Computed values

We ran DFT-HSE06 on an O vacancy with added N near the interface of SiO2 on Si(001) (model 2) (0.8 Å into the Si from interface 1) (remark: one site in one model; includes a wider rearrangement of the stack; its depth differs with its charge; not checked against measurements) and found that its dissociation energy for release of a free N atom, defect charge q = 0 in both initial and final states is 5.71 eV, its N detachment energy to a free atom (electron chemical potential at the Si valence band top, positive if bound) is 6.27 eV, its binding energy relative to an isolated N atom with the Fermi level at Si midgap (positive = bound) is 5.71 eV and its binding energy referenced to a single N atom in vacuum (n-type limit with EF at the Si CBM, positive for exothermic binding) is 5.71 eV.
When V_O + N near the interface of a-Al2O3 on a-In3GaZn2O8 (at a depth of 6.7 Å in amorphous In3GaZn2O8 from interface 2) is calculated with HISS (remark: one site in one model; the defect moves or rebonds away from this site; a lower structure may be missing; includes a wider rearrangement of the stack; an unsure charge correction; its depth differs with its charge; not checked against measurements), the binding energy of N relative to a free N atom (positive if bound), Fermi level at the VBM of amorphous In3GaZn2O8 is 6.22 eV.
When V_O + N near the interface of a-Al2O3 on a-InGaZnO4 (at a depth of 2.5 Å in amorphous InGaZnO4 from interface 2) is calculated with DFT-r2SCAN (remark: one site in one model; a nearby site is lower; a lower state of another sort isn't counted; a lower structure may be missing; the defect moves or rebonds away from this site; an unsure charge correction; not checked against measurements), the binding energy of N relative to a free N atom (positive if bound), Fermi level at the VBM of amorphous InGaZnO4 is 6.95 eV and the dissociation energy for release of a free N atom, EF at midgap of a-InGaZnO4 is 4.95 eV.
When an O vacancy with added N near the interface of amorphous SiO2 on amorphous InGaZnO4 (2.2 Å into the amorphous InGaZnO4 from interface 2) is calculated with DFT-HSE06 (remark: one site in one model; includes a wider rearrangement of the stack; an unsure charge correction; not checked against measurements), the dissociation energy for release of a free N atom, defect charge q = +1 in both initial and final states is 3.67 eV.